First-principles data

Crystal	Symmetry	System	Functional	Remark	Result
cubic MnIn12	Im-3	under an applied pressure of 2 GPa	DFT (r2SCAN)	-	a-axis lattice constant 8.551 Å; density 7.609 g/cm³; nearest-neighbor distance averaged over all atoms 3.083 Å; shortest In–neighbor distance in the first coordination shell 3.083 Å; maximum first-shell bond length around indium 3.267 Å; dilatation ΔV/V -4.144 %
cubic Ir2ZnAl	Fm-3m	-	DFT-LDA	doubtful	average DOS within approximately ±0.4 eV of the Fermi level 0.280 states/eV per atom
KLi3Ta4O12	Im-3	-	SevenNet-l3i5 (machine-learned potential)	-	B0 123 GPa
hexagonal IrCo5	P-62m	-	DFT (r2SCAN)	-	net magnetic moment μ 1.6 Bohr magnetons per atom
orthorhombic MgAg2GeTe4	Ama2	-	AM05	doubtful: it includes the strain energy of another functional's geometry	formation energy per atom -0.2 eV per atom
Mn2CrSi	I4/mmm	-	DFT-LDA	doubtful	volume per atom 11 Å3/atom
rhombohedral CuGeSbSe	R3m	using the CuGeAsSe cell parameters	DFT (r2SCAN)	-	nearest-neighbor distance averaged over all atoms 2.362 Å; ⟨dNN⟩ (Sb site, 4-fold coordination) 2.548 Å
rhombohedral Mg2ZrSiO6	R3	-	DFT (r2SCAN)	-	B0 209 GPa